Computed values

RPBE on r2SCAN geometries predicts that Ga_Ni in Ni2Al3 [No. 164] (remark: not checked against measurements) has a solution energy of Ga relative to bulk Ga and bulk Ni of 1.57 eV.
r2SCAN+rVV10 predicts that a free-standing (0001) film of hexagonal La2O3, space group P-3m1, 4 cation layers thick (indexed on a 3.9 × 3.9 × 6.1 Å cell, 2×2 supercell, 1 × (3 O replaced by 2 N) on each face per 53 Å² cell) (remark: not checked against measurements) has an E_surf (mean of both faces, relative to the crystal and free NH3 and H2O at 0 K) of 3.21 J m-2, an energy relative to the bulk hexagonal (P-3m1) phase and free NH3 and H2O at 0 K of 1335.9 meV per cation, a ΔE per 3 O → 2 N substitution (vs. bare film, NH3 in, H2O out, negative if favorable) of 7.441 eV, a magnitude of the vacuum-level offset between the two faces of 0.00 eV and an ionization energy shift with respect to the bare film (referenced to the bulk band edge, average of both faces) of -0.29 eV.
r2SCAN+rVV10 gives wurtzite ZnO with Sn on 2.08% of the cation sites and compensating vacancies on 2.08% of the cation sites (stress-free, one quasi-random Zn46SnO48 cell, uniform polarization reversal through the layered hexagonal structure) (remark: not checked against measurements) an energy barrier for polarization reversal of 76.1 meV per formula unit, an energy of the switched state referenced to the as-built state, dopants staying on the same sites of 0.0 meV per formula unit and a Ps along c (ΔP/2) of 80.6 μC/cm².
transition-state theory on r2SCAN+rVV10 gives a single Pb atom adsorbed on monolayer MoTe2 (remark: this method missed its lab check on barriers; the prefactor is assumed, and may be tenfold off; only a scale, as the barrier is under 3 kT) a hop frequency per pathway in the easiest direction at 250 °C of 7e+11 s⁻¹ and a hop frequency per pathway in the easiest direction at 400 °C of 1.7e+12 s⁻¹.
LAK + defect scattering theory predicts that a single additional P atom in TiSi2 [No. 63] (in a Si site, the original Si pushed off it) (remark: not checked against measurements; less reliable, as a host atom has left its site) has an orientationally averaged specific residual resistivity (dilute limit) of 55.8 μΩ cm per at.%.
r2SCAN on r2SCAN+rVV10 geometries predicts that intact adsorbed HfCp(NMe2)3 on silicon (100) surface in the 2×1 reconstruction with one fluorine atom bonded to each dimer atom (coverage 0.85 × 10¹⁴ cm⁻²) (remark: partly dissociated, with a bond stretched by over 18%; at best metastable, as a reacted form is lower) has an E_vac(with adsorbate) − E_vac(without adsorbate) of -1.51 eV.
harmonic transition-state theory on r2SCAN+rVV10//rev-vdW-DF2 gives the reaction Ru(Me-amd)2(CO)2* → Ru(CH3NC(CH3)NCH2)(Me-amd)(CO)2* + H* on Al-terminated RuAl(100) precovered with 1.9 Me-amd per nm² (1.61 nm² cell, Me-amd: N,N'-dimethylacetamidinate) (remark: the same calculation in rev-vdW-DF2 missed its lab check on clean surfaces' barriers; any barrier to entering the layer is left out; may be too fast, as any rise to the separated fragments isn't counted) a log₁₀ of the reaction probability per gas-surface collision at 300 °C, without blocking by the layer of -2.4.
HISS gives interstitial H in amorphous In-Sn oxide (In:Sn = 5:1) (remark: a learned potential made the glass; not checked against measurements; some of its traps are shallow in r2SCAN, and may ionise in a larger cell) a site-to-site spread (1σ) in the energy of an OH group next to two trapped electrons, referenced to the hydride, for charge state -1 of 0.51 eV.
harmonic transition-state theory on r2SCAN+rVV10//rev-vdW-DF2 predicts that the BH3* → BH2* + H* step on an Ru(10-15) slab with 2.4 Me-amd per nm² already adsorbed (1.69 nm² cell, Me-amd: N,N'-dimethylacetamidinate) (remark: the same calculation in rev-vdW-DF2 missed its lab check on clean surfaces' barriers) has a log10(k1/s⁻¹), forward step, T = 200 °C of 12.5, a log10(k1/s⁻¹), forward step, T = 300 °C of 12.6, a log10(k1/s⁻¹), forward step, T = 400 °C of 12.7 and a log10 of the reverse reaction rate per site in s⁻¹ at unit coverages and 300 °C of 8.0.
rev-vdW-DF2 gives the reaction Ir(C2H4)2(acac)* → Ir(CH3C(O)CC(CH3)O)(C2H4)2* + H* on Ir(211) precovered with 5.5 H per nm² (1.82 nm² cell, acac: acetylacetonate) (remark: this method missed its lab check on clean surfaces' barriers) a forward barrier Ea,fwd, referenced to the adsorbed reactant of 1.06 eV, a transition-state energy relative to the gas-phase reactant of -0.94 eV and a ΔEa,app (covered − clean), with gas-phase reference states of 1.42 eV.
DD-PBE0 on HSE06 geometries gives a nearest-neighbor La_Al–Zr_Al pair in α-Al2O3 (charge -1, spin 1, about C1 symmetry, nucleus: O with 2 Al at 1.72 to 1.80 Å, 1 Zr at 2.13 Å and 1 La at 2.16 Å, 2.13 Å from the atom with the most spin) an isotropic hyperfine interaction with the oxygen-17 nucleus of 3.01 MHz, an A_dip(¹⁷O) (A∥ = A_iso + 2A_dip) of 1.31 MHz, an eQV_zz/h at the ¹⁷O nucleus of 3.14 MHz and a ∫(ρ↑ − ρ↓) dV over the atom's Voronoi cell of 0.080 electrons.
HISS gives a regular O atom (as a self-trapping site) near the interface of amorphous Al2O3 on amorphous InGaZn4O7 (5.6 Å into the amorphous InGaZn4O7 from interface 1, at a site bonded to 1 In + 2 Zn, Fermi level at the VBM of amorphous InGaZn4O7) (remark: one site in one model; not checked against measurements) a formation energy relative to the as-built neutral site at charge +1 of -0.32 eV and a formation energy relative to the as-built neutral site at charge 0 of 0.00 eV.
DFT-PBEsol predicts that polar orthorhombic HfO2 (space group 29) with cation-site Mg at 6.25% and compensating O vacancies on 3.12% of the O sublattice ((111) layer under equibiaxial strain of -2%, one Hf30Mg2O62 special quasi-random cell, domain-wall-free switching through Pbcm with oxygen displaced across the cation layers) (remark: the same calculation in r2SCAN+rVV10 missed its lab check; real films switch at far lower fields) has an intrinsic coercive field for forward switching, from the steepest slope of the energy path of 24.5 MV/cm and a theoretical intrinsic coercivity from the steepest slope of the polarization-reversal path, backward of 17.5 MV/cm.
DFT-HSE06 predicts that a nearest-neighbor Sc_Zr–Ta_Zr pair in monoclinic ZrO2 (charge +1, spin 1/2, about C1 symmetry, nucleus: Ta with 7 O at 1.94 to 2.22 Å, part of the defect, 4.83 Å from the atom with the most spin) (remark: transition-metal guests' couplings missed their lab check; the PAW potential made test molecules' isotropic parts too large; the isotropic part lacks core polarization; in a test radical the isotropic part was over 25% off the all-electron value) has a ¹⁸¹Ta isotropic hyperfine constant a of -0.81 MHz.
rev-vdW-DF2 predicts that an ordered monolayer of the phosphonic acid C11H26NO3P (R-PO(OH)2 → RPO3H* + H*, R = 11-aminoundecyl, H* on a surface anion) on pristine m-HfO2(001) (remark: not checked against measurements; the surface may rebuild to a lower form; a small difference, which magnifies errors; at one density or more, protons moved, so the layer isn't quite the equation's product; at one density or more, includes a rearrangement of the surface) has a differential reaction energy per molecule from 2.53 to 3.79 molecules/nm² (negative = favorable) of -3.9 eV.
DFT-HSE06 predicts that Ca substitutional at the W site of freestanding single-layer 2H-WSe2 (remark: a lower bound, as the guest's own compounds aren't counted; not checked against measurements) has an E_f (q = 0, W-rich, μ_Ca = μ(fcc Ca)) of 2.21 eV and an E_f (q = 0, Se-rich, μ_Ca = μ(fcc Ca)) of 0.27 eV.
rev-vdW-DF2 predicts that Mn4 cluster on defective freestanding 1L-MoS2, with 1 of every 16 top-face S atoms missing (no reaction with the surface) (remark: the same calculation in r2SCAN+rVV10 missed its lab check; its magnetic state differs between methods; the flat form isn't level) has an energy of the heaped or upright form relative to the flat-lying form of -0.66 eV.
DFT-r2SCAN predicts that a single additional P atom in CoSi [No. 198] (in a Si site, the original Si pushed off it) has an Ω_rel (supercell size: 216 sites) of 20.2 Å3, a d_min(defect–Co) of 1.96 Å and a Bader charge of the P defect atom of -0.40 e.
DFT-r2SCAN gives an O atom (neighbours Ga at 1.85 Å (which has 4 O), Zn at 2.06 Å (4 O), Zn at 2.13 Å (4 O), In at 2.17 Å (6 O); 2.68 Å from the defect) at an O vacancy with one H 2.2 Å away (charge -1; as H on metal; the missing O was bonded to 1 Ga and 2 Zn; the metals nearest to the vacant site are In at 1.6 Å, In at 1.8 Å, Ga at 2.5 Å, Zn at 2.6 Å and Zn at 3.2 Å) in a-In–Ga–Zn–O with cation ratio In:Ga:Zn = 2:1:3 (remark: such values missed their lab check; a learned potential made the glass; the structure isn't a minimum in HSE06; metals trap two of the electrons, and in HSE06 such forms are almost never as stable as charge +1; includes a lasting rearrangement of the glass) a ¹⁷O quadrupole coupling constant (C_Q) of 2.55 MHz and a quadrupolar asymmetry parameter ηQ of 0.81.
r2SCAN with semicore states predicts that an O atom (bonded to 4 Zn at 1.96 to 2.13 Å) in a-In–Ga–Zn–O with cation ratio In:Ga:Zn = 1:1:4 (undefected host, quenched structure no. 5) (remark: such values missed their lab check; a learned potential made the glass) has a ¹⁷O quadrupole coupling constant (C_Q) of 3.35 MHz.
DFT-r2SCAN predicts that missing O atom with Cl added, near the boundary of amorphous La2O3 on amorphous SiO2 (at a depth of 0.5 Å in amorphous La2O3 from interface 1) (remark: one site in one model; shallow levels aren't counted; includes a wider rearrangement of the stack; its depth differs with its charge) has an energetically favored charge state with the Fermi level at the top of the valence band of amorphous La2O3 of 1 e and an equilibrium charge state at EF = EC in a-La2O3 of -1 e.
DFT-HSE06 gives interstitial C near the interface of amorphous Al2O3 on amorphous InGa3Zn2O8 (0.8 Å into the amorphous InGa3Zn2O8 from interface 2, bonded to 1 Ga + 2 O at charge +2, bonded to 1 Ga + 1 In + 1 O at charge 0) (remark: one site in one model; one charge is only metastable; the glass itself may hold the carrier; this method missed its lab check) a trap energy ET − EV for the +1/0 transition, with respect to the a-InGa3Zn2O8 valence band of 2.94 eV, a conduction band minimum of amorphous InGa3Zn2O8 minus the (+1/0) charge transition level of -0.08 eV, a trap energy ET − EV for the +1/0 transition, with respect to the a-Al2O3 valence band of 2.56 eV and a conduction band minimum of amorphous Al2O3 minus the (+1/0) charge transition level of 2.88 eV.
HISS predicts that the oxygen vacancy with an added hydrogen atom near the interface of HfO2 deposited on GaN(0001) (interface 1 between GaN (Ga face, (0001)) and amorphous HfO2, 0.8 Å into the HfO2) (remark: one site in one model; includes a wider rearrangement of the stack; not checked against measurements) has a detachment energy of hydrogen as a free atom, with the charge state staying at +1 of 3.67 eV, a detachment energy of hydrogen as a free atom, with the charge state staying at 0 of 0.93 eV, a detachment energy of hydrogen as a free atom, with the charge state staying at -1 of 2.80 eV and a H binding energy Eb (free-atom reference, positive if bound, EF at the GaN CBM) of 2.06 eV.
DFT-r2SCAN predicts that an In atom (bonded to 4 O; 2.88 Å from the defect) at interstitial H (charge -1; as H on metal; nearest metals Ga at 1.5 Å, Ga at 2.5 Å, Ga at 2.7 Å, In at 2.9 Å and In at 3.2 Å) in a-In–Ga–Zn–O with cation ratio In:Ga:Zn = 2:3:1 (remark: such values missed their lab check, which had only other elements; a learned potential made the glass; usually not the lowest form at this charge) has a ¹¹⁵In nuclear quadrupole coupling constant (C_Q) of 282 MHz and a quadrupolar asymmetry parameter ηQ of 0.57.